Simulation summary

Q: What does r2SCAN+rVV10 give for a surface Hf atom (bonded to 4 F and 4 O; 2.2 Å below the adsorbate-free surface's top heavy atom; one of 2 alike) beside reacted SF4 (split into F3S (with no bond to the surface) and F (on Hf)) on fluorinated monoclinic HfO2(-111) surface (18.3 F/nm²) (adsorbed at an areal density of 0.76/nm²) (remark: the surface is metastable, as it has a lower form; other products may be lower)?
A: The shortest bond length Hf-F is 1.91 Å, the longest bond length Hf-F is 2.25 Å, the shortest bond length Hf-O is 2.08 Å and the longest bond length Hf-O is 2.30 Å.